Computed values

diffusion of the Ru self-interstitial along the Σ3 (112)[1-10] symmetric tilt grain boundary in CsCl-type RuAl by DFT-r2SCAN (remark: not checked against measurements; the defect's lowest form includes an antisite, and might come apart) → segregation energy referenced to the identical defect in bulk RuAl (negative values favor segregation) -0.89 eV
diffusion of the interstitial N along the coincidence interface of RuAl(110) with Si-terminated 3C-SiC(111), coincidence-site match of 13:20 surface cells, θ = 16.1°, SiC strain 0.8%, -1.3% by DFT-PBEsol (remark: the same calculation in r2SCAN missed its lab check; an idealized interface) → segregation energy referenced to the identical defect in bulk RuAl (negative values favor segregation) -1.18 eV